1. In3GaTe2Se2 in F222, +2% uniaxial strain along [001]: r2SCAN maximum distance from In to its first-shell neighbors 3.586 Å, average lateral strain -0.384 %
2. Al4Se3S, sheet: PBEsol EA 4.0 eV